| Crystal | Space group | Functional | Computed VBM–CBM gap [eV] |
|---|---|---|---|
| CrTlNa₂Cl₈ | P2/m | hybrid DFT (HSE06) | 2.43 |